Calculated properties

β-gallium oxide, (Ga_i–N_O) defect complex, net charge +2, Ga and O sites with Ga–O bond lengths of 1.84–1.87 Å (×4) and 1.84–1.94 Å (×3) respectively
functional: r²SCAN
remark: such values missed their lab check, which had only other elements
initial-state Ga 2p binding-energy shift from the perfect crystal (one atom 1.3 Å from the defect's centre): 0.88 eV
initial-state Ga 2p binding-energy shift from the perfect crystal (one atom 1.4 Å from the defect's centre): 1.26 eV
initial-state Ga 2p binding-energy shift from the perfect crystal (one atom 2.7 Å from the defect's centre): 0.51 eV
initial-state Ga 2p binding-energy shift from the perfect crystal (one atom 2.8 Å from the defect's centre): 0.50 eV
initial-state Ga 2p binding-energy shift from the perfect crystal (one atom 3.6 Å from the defect's centre): 0.96 eV
initial-state Ga 2p binding-energy shift from the perfect crystal (one atom 3.8 Å from the defect's centre): 1.47 eV

zinc-blende GaAs in F-43m, S on As's site, charge +1
functional: r²SCAN
remark: such values missed their lab check, which had only other elements; one k-point can split like atoms by about 0.3 eV
initial-state Ga 2p binding-energy shift from the perfect crystal (mean over 4 atoms 2.5 Å from the defect's centre): 0.72 eV

wurtzite gallium nitride in P6_3mc, Be_Ga, charge state -1
functional: r²SCAN
remark: such values missed their lab check, which had only other elements
initial-state Ga 2p binding-energy shift from the perfect crystal (mean over 11 atoms 3.1 Å from the defect's centre): -0.45 eV

InGaZnO4 (IGZO) in P2/m, Y_Ga, Ga/Zn row ordering, q = 0
functional: r²SCAN
remark: such values missed their lab check, which had only other elements
initial-state Ga 2p binding-energy shift from the perfect crystal (one atom 3.2 Å from the defect's centre): -0.05 eV
initial-state Zn 2p binding-energy shift from the perfect crystal (mean over 2 atoms 3.2 Å from the defect's centre): 0.02 eV
initial-state Zn 2p binding-energy shift from the perfect crystal (mean over 4 atoms 3.4 Å from the defect's centre): 0.03 eV
initial-state Ga 2p binding-energy shift from the perfect crystal (mean over 2 atoms 3.4 Å from the defect's centre): -0.07 eV
initial-state In 3d binding-energy shift from the perfect crystal (one atom 3.7 Å from the defect's centre): 0.00 eV
initial-state Ga 2p binding-energy shift from the perfect crystal (one atom 4.6 Å from the defect's centre): -0.09 eV